First-principles data

Task: estimate the r2SCAN+rVV10 result for one Ne atom in amorphous GeS2 (remark: not checked against measurements; a learned potential made the glass; in some cells the top is approximate, as no saddle converged, or the barrier is only a lower bound for its path).
Answer: median activation energy of permeability for 5 model cells (peak of the lowest-barrier path across the glass, gas-phase reference) 0.20 eV and E_perm incl. ZPE (top of easiest path through the glass vs. free gas, median of 5 cells) 0.22 eV

Q: What does r2SCAN+rVV10 give for one triplet O2 molecule in Hf2Si2O5N2 (amorphous) (at one cell's bottleneck, in a ring of 6 Si, 4 N and 2 O atoms, centred 2.14 Å from the nearest atom of the undisturbed glass, closest contact O to O 2.30 Å) (remark: not checked against measurements; a learned potential made the glass; the search can miss sites where the gas takes an electron or reacts; for the intact gas, which may also react with the glass)?
A: The activation energy for permeation, from the gas phase to the top of the easiest path through the glass is 1.79 eV, the ETS − E_min for diffusion (TS: highest point of the easiest path through the glass, min: lowest-energy site) is 1.78 eV and the ZPE correction to the permeation barrier is 0.06 eV.